Simulation summary

[r²SCAN] BiGaSe₃ in P1̄, no. 2, point defect V_{Se}⁰ (next to 3 Bi), 30-atom cell, chemical potentials of the pure elements (remark: doubtful: it includes the strain energy of another functional's geometry): formation energy = 1.4 eV
[PBEsol] ZnIn₂ in Fm3̄m, no. 225, point defect Zn_{In}⁰, 24-atom supercell, Zn-rich conditions: formation energy = 0.3 eV
[LAK] TiTa₂NbC₄ in R3m, no. 160, point defect Nb_{Ta}⁰ (site 1 of 2), 32-atom cell, chemical potentials of the pure elements (remark: doubtful: it includes the strain energy of another functional's geometry): formation energy = 0.4 eV
[LDA] Ba₃In₂O₄S₂ in I4/mmm, no. 139, point defect V_{O}⁰, 33-atom cell, chemical potentials of the pure elements (remark: doubtful: it includes the strain energy of another functional's geometry): formation energy = 3.6 eV
[PET-OMat-S (machine-learned potential)] WMoSi4C6 in P3m1, neutral C vacancy (site 5 of 6), 48-atom cell, from the pure elements: formation energy = 1.6 eV
[r²SCAN] Sr₂IrInO₆ in C2/m, no. 12, point defect V_{Sr}⁰, 30-atom cell, chemical potentials of the pure elements (remark: doubtful): formation energy = 6.8 eV
[AM05] Ag₅BiTe₆ in C2/m, no. 12, point defect Teᵢ⁰, 36-atom cell, chemical potentials of the pure elements (remark: doubtful: it includes the strain energy of another functional's geometry): formation energy = 0.1 eV
[MACE-MPA-0 (machine-learned potential)] Zr₂Fe₃Ge in P6₃/mmc, no. 194, point defect Zr_{Fe}⁰, 36-atom cell, chemical potentials of the pure elements: formation energy = 1.5 eV